DFT results

According to transition-state theory on rev-vdW-DF2//r2SCAN+rVV10, the reaction Et2S → C4H9S* + H* (by C-H scission, with the H going to the surface's N; Et2S = diethyl sulfide) on bare TiN(100) (1.16 nm² cell, gas at 10 Pa) (remark: this method missed its lab check on sticking probabilities; the product can fall back, so it assumes a further step that takes 1 s; with estimated vibrations) has a base-10 logarithm of the per-site net rate in s⁻¹ at 150 °C, assuming no competing reactions of -14.8, a base-10 logarithm of the per-site net rate in s⁻¹ at 250 °C, assuming no competing reactions of -14.4, a base-10 logarithm of the per-site net rate in s⁻¹ at 350 °C, assuming no competing reactions of -14.1 and a base-10 logarithm of the per-site net rate in s⁻¹ at 450 °C, assuming no competing reactions of -13.8.
At the transition-state theory on ωB97M-V//r2SCAN+rVV10 level, the reaction N-H* + AlEt3 → N-AlEt2* + C2H6 (AlEt3 = triethylaluminium) on NH2/NH-terminated amorphous Si3N4 (4.3 NH2/nm², 4.3 NH/nm²) (1.16 nm² supercell, gas pressure 10 Pa) (remark: r2SCAN+rVV10 missed its lab check on sticking probabilities; its edge-sharing tetrahedra may be unusually reactive; one patch of a glass that a learned potential made; the slab has a lower form) shows a base-10 logarithm of the per-site net rate in s⁻¹ at 150 °C, assuming no competing reactions of -0.6, a base-10 logarithm of the per-site net rate in s⁻¹ at 250 °C, assuming no competing reactions of 1.9, a base-10 logarithm of the per-site net rate in s⁻¹ at 350 °C, assuming no competing reactions of 2.5 and a base-10 logarithm of the per-site net rate in s⁻¹ at 450 °C, assuming no competing reactions of 1.8.
At the transition-state theory on rev-vdW-DF2//r2SCAN+rVV10 level, the reaction BuSH → SBu* + H* (by S-H scission, with the H going to the surface's O; BuSH = butanethiol) on O-precovered Mo(110) (θ = 0.5 ML, threefold hollows, 2×1 structure) (1.12 nm² supercell, gas pressure 10 Pa) (remark: this method missed its lab check on sticking probabilities; the product can fall back, so it assumes a further step that takes 1 s) shows a base-10 logarithm of the per-site net rate in s⁻¹ at 150 °C, assuming no competing reactions of 2.9, a base-10 logarithm of the per-site net rate in s⁻¹ at 250 °C, assuming no competing reactions of 0.5, a base-10 logarithm of the per-site net rate in s⁻¹ at 350 °C, assuming no competing reactions of -1.8 and a base-10 logarithm of the per-site net rate in s⁻¹ at 450 °C, assuming no competing reactions of -3.4.
According to transition-state theory on optB88-vdW//r2SCAN+rVV10, the reaction Ru(EtCp)2 → Ru(EtCp)* + EtCp* (Ru(EtCp)2 = bis(ethylcyclopentadienyl)ruthenium) at a full inhibitor layer of 1-octanethiol (bound by OctSH → C8H17S* + ½ H2; 6.1 per nm²), less one molecule per cell, on clean (111) surface of copper (1.48 nm² supercell, gas pressure 10 Pa) (remark: not checked against measurements; from a constrained structure, not a true saddle; the final products' energy is unknown; the inhibitors move aside, over an unknown barrier; with estimated vibrations) has a base-10 logarithm of the per-site net rate in s⁻¹ at 150 °C, assuming no competing reactions of -64.4, a base-10 logarithm of the per-site net rate in s⁻¹ at 250 °C, assuming no competing reactions of -52.2 and a base-10 logarithm of the per-site net rate in s⁻¹ at 350 °C, assuming no competing reactions of -43.8.
According to transition-state theory on HSE06-D3(BJ)//r2SCAN+rVV10, the reaction O-H* + Ru(EtCp)2 → O-Ru(EtCp)* + EtCpH (Ru(EtCp)2 = bis(ethylcyclopentadienyl)ruthenium) at a full inhibitor layer of methanesulfonic acid (bound by MeSO3H + OH* → CH3SO3* + H2O; 3.4 per nm²), less one molecule per cell, on a-SiO2 (4.1 OH/nm²) (1.45 nm² supercell, gas pressure 10 Pa) (remark: not checked against measurements; from a constrained structure, not a true saddle; one patch of a glass that a learned potential made; the slab has a lower form; with estimated vibrations) has a base-10 logarithm of the per-site net rate in s⁻¹ at 150 °C, assuming no competing reactions of -30.3, a base-10 logarithm of the per-site net rate in s⁻¹ at 250 °C, assuming no competing reactions of -25.1 and a base-10 logarithm of the per-site net rate in s⁻¹ at 350 °C, assuming no competing reactions of -21.6.
According to transition-state theory on rev-vdW-DF2//r2SCAN+rVV10, the reaction pyridine → C5H5N* (in which the surface's Si-Si bond parts) on 2×1-reconstructed Si(100) with both atoms of each dimer terminated by one H apiece (1.18 nm² supercell, gas pressure 10 Pa) (remark: this method missed its lab check on sticking probabilities; the product can fall back, so it assumes a further step that takes 1 s) has a base-10 logarithm of the per-site net rate in s⁻¹ at 150 °C, assuming no competing reactions of -13.1, a base-10 logarithm of the per-site net rate in s⁻¹ at 250 °C, assuming no competing reactions of -13.1, a base-10 logarithm of the per-site net rate in s⁻¹ at 350 °C, assuming no competing reactions of -13.1 and a base-10 logarithm of the per-site net rate in s⁻¹ at 450 °C, assuming no competing reactions of -13.1.
At the transition-state theory on HSE06-D3(BJ)//r2SCAN+rVV10 level, the reaction [C5H7O2]* + Hf(NEtMe)4 → NEtMe* + [C5H7O2]Hf(NEtMe)3* (Hf(NEtMe)4 = tetrakis(ethylmethylamido)hafnium) at a full inhibitor layer of acetylacetone (enol) (bound by Hacac + OH* → C5H7O2* + H2O; 3.3 per nm²) on amorphous HfO2 with 6.7 OH per nm² (1.19 nm² cell, gas at 10 Pa) (remark: not checked against measurements; a higher saddle may lie on the way; a product has no bond to the surface, and might desorb; an unconfirmed saddle; crowded by its periodic images; one patch of a glass that a learned potential made; with estimated vibrations) shows a base-10 logarithm of the per-site net rate in s⁻¹ at 150 °C, assuming no competing reactions of -29.9, a base-10 logarithm of the per-site net rate in s⁻¹ at 250 °C, assuming no competing reactions of -25.6 and a base-10 logarithm of the per-site net rate in s⁻¹ at 350 °C, assuming no competing reactions of -22.6.
According to transition-state theory on r2SCAN+rVV10, the reaction N-H* + Hf(MeCp)2Me(OMe) → N-Hf(MeCp)2(OMe)* + CH4 (Hf(MeCp)2Me(OMe) = methoxo(methyl)bis(methylcyclopentadienyl)hafnium) on AlN(0001), with NH2 on three in four of the top Al atoms and NH3 on the rest (1.00 nm² cell, gas at 10 Pa) (remark: this method missed its lab check on sticking probabilities; an approximate top, which may be no true saddle; the polar slab has an unscreened field; the saddle may be that of another motion) has a base-10 logarithm of the per-site net rate in s⁻¹ at 150 °C, assuming no competing reactions of -18.6, a base-10 logarithm of the per-site net rate in s⁻¹ at 250 °C, assuming no competing reactions of -15.6, a base-10 logarithm of the per-site net rate in s⁻¹ at 350 °C, assuming no competing reactions of -13.5 and a base-10 logarithm of the per-site net rate in s⁻¹ at 450 °C, assuming no competing reactions of -12.0.
According to transition-state theory on rev-vdW-DF2//r2SCAN+rVV10, the reaction HfCl4 → HfCl3* + Cl* at a full inhibitor layer of 1,2,4-triazole (bound by triazole → C2H3N3*; 2.7 per nm²) on bare W(110) (1.48 nm² cell, gas at 10 Pa) (remark: not checked against measurements; the product can fall back, so it assumes a further step that takes 1 s; with estimated vibrations) has a base-10 logarithm of the per-site net rate in s⁻¹ at 150 °C, assuming no competing reactions of 4.0, a base-10 logarithm of the per-site net rate in s⁻¹ at 250 °C, assuming no competing reactions of 3.4 and a base-10 logarithm of the per-site net rate in s⁻¹ at 350 °C, assuming no competing reactions of 0.9.
At the transition-state theory on ωB97M-V//r2SCAN+rVV10 level, the reaction Mo(CO)6 → Mo(CO)5* + CO on a-Ta2O5 (4.7 OH/nm²) (1.27 nm² supercell, gas pressure 10 Pa) (remark: r2SCAN+rVV10 missed its lab check on sticking probabilities; one patch of a glass that a learned potential made; the slab has a lower form) shows a base-10 logarithm of the per-site net rate in s⁻¹ at 150 °C, assuming no competing reactions of -5.8, a base-10 logarithm of the per-site net rate in s⁻¹ at 250 °C, assuming no competing reactions of -4.8, a base-10 logarithm of the per-site net rate in s⁻¹ at 350 °C, assuming no competing reactions of -4.1 and a base-10 logarithm of the per-site net rate in s⁻¹ at 450 °C, assuming no competing reactions of -3.5.
At the transition-state theory on rev-vdW-DF2//r2SCAN+rVV10 level, the reaction OH* + aniline → NHPh* + H2O on amorphous TiO2 with 4.1 OH per nm² (1.46 nm² cell, gas at 10 Pa) (remark: this method missed its lab check on sticking probabilities; one patch of a glass that a learned potential made) shows a base-10 logarithm of the per-site net rate in s⁻¹ at 150 °C, assuming no competing reactions of -0.1, a base-10 logarithm of the per-site net rate in s⁻¹ at 250 °C, assuming no competing reactions of -0.3, a base-10 logarithm of the per-site net rate in s⁻¹ at 350 °C, assuming no competing reactions of -0.4 and a base-10 logarithm of the per-site net rate in s⁻¹ at 450 °C, assuming no competing reactions of -0.5.
At the transition-state theory on optB88-vdW//r2SCAN+rVV10 level, the reaction [C6H13S]* + Hf(NMe2)4 → NMe2* + [C6H13S]Hf(NMe2)3 (Hf(NMe2)4 = tetrakis(dimethylamido)hafnium) at a full inhibitor layer of hexanethiol (bound by HexSH → C6H13S* + ½ H2; 5.7 per nm²), less one molecule per cell, on bare Ru(0001) (1.57 nm² cell, gas at 10 Pa) (remark: not checked against measurements; from a constrained structure, not a true saddle; the final products' energy is unknown; with estimated vibrations) shows a base-10 logarithm of the per-site net rate in s⁻¹ at 150 °C, assuming no competing reactions of -55.7, a base-10 logarithm of the per-site net rate in s⁻¹ at 250 °C, assuming no competing reactions of -46.4 and a base-10 logarithm of the per-site net rate in s⁻¹ at 350 °C, assuming no competing reactions of -40.0.
According to transition-state theory on HSE06-D3(BJ)//r2SCAN+rVV10, the reaction O-H* + Ru(EtCp)2 → O-Ru(EtCp)* + EtCpH (Ru(EtCp)2 = bis(ethylcyclopentadienyl)ruthenium) on model native oxide of Cu: Cu2O(100), bridging OH coverage 5.6 per nm² (1.43 nm² supercell, gas pressure 10 Pa) (remark: r2SCAN+rVV10 missed its lab check on sticking probabilities; with estimated vibrations) has a base-10 logarithm of the per-site net rate in s⁻¹ at 150 °C, assuming no competing reactions of -18.9, a base-10 logarithm of the per-site net rate in s⁻¹ at 250 °C, assuming no competing reactions of -14.7, a base-10 logarithm of the per-site net rate in s⁻¹ at 350 °C, assuming no competing reactions of -12.1 and a base-10 logarithm of the per-site net rate in s⁻¹ at 450 °C, assuming no competing reactions of -10.3.
According to transition-state theory on r2SCAN+rVV10, the reaction Mo(C6H6)2 → Mo(C6H6)* + C6H6 at a full inhibitor layer of acetic acid (bound by AcOH + OH* → C2H3O2* + H2O; 5.4 per nm²), less one molecule per cell, on amorphous Al2O3 with 7.2 OH per nm² (1.11 nm² cell, gas at 10 Pa) (remark: not checked against measurements; a lower path may exist; a structure isn't fully relaxed; an unconfirmed saddle; one patch of a glass that a learned potential made; the reference layer relaxed to a lower form; the separated products may be too high; the slab has a lower form; with estimated vibrations) has a base-10 logarithm of the per-site net rate in s⁻¹ at 150 °C, assuming no competing reactions of -23.7, a base-10 logarithm of the per-site net rate in s⁻¹ at 250 °C, assuming no competing reactions of -18.5 and a base-10 logarithm of the per-site net rate in s⁻¹ at 350 °C, assuming no competing reactions of -15.0.
According to transition-state theory on optB88-vdW//r2SCAN+rVV10, the reaction Hf(NMe2)4 → Hf(NMe2)3* + NMe2* (Hf(NMe2)4 = tetrakis(dimethylamido)hafnium) at a full inhibitor layer of pyridine (bound by pyridine → C5H4N* + H*; 3.8 per nm²), less one molecule per cell, on clean C54-TiSi2(001) (1.57 nm² supercell, gas pressure 10 Pa) (remark: not checked against measurements; an unconfirmed saddle; the inhibitors move aside, over an unknown barrier; the product can fall back, so it assumes a further step that takes 1 s; the slab has a lower form; with estimated vibrations) has a base-10 logarithm of the per-site net rate in s⁻¹ at 150 °C, assuming no competing reactions of -30.7, a base-10 logarithm of the per-site net rate in s⁻¹ at 250 °C, assuming no competing reactions of -26.5 and a base-10 logarithm of the per-site net rate in s⁻¹ at 350 °C, assuming no competing reactions of -25.0.
According to transition-state theory on HSE06-D3(BJ)//r2SCAN+rVV10, the reaction O-H* + Ru(EtCp)(NC4H4) → O-Ru(EtCp)* + pyrrole (Ru(EtCp)(NC4H4) = (ethylcyclopentadienyl)(pyrrolyl)ruthenium) on amorphous WO3 with an OH density of 4.1 nm⁻², as a model of native W oxide (1.46 nm² supercell, gas pressure 10 Pa) (remark: r2SCAN+rVV10 missed its lab check on sticking probabilities; one patch of a glass that a learned potential made) has a base-10 logarithm of the per-site net rate in s⁻¹ at 150 °C, assuming no competing reactions of 3.9, a base-10 logarithm of the per-site net rate in s⁻¹ at 250 °C, assuming no competing reactions of 4.2, a base-10 logarithm of the per-site net rate in s⁻¹ at 350 °C, assuming no competing reactions of 4.1 and a base-10 logarithm of the per-site net rate in s⁻¹ at 450 °C, assuming no competing reactions of 4.0.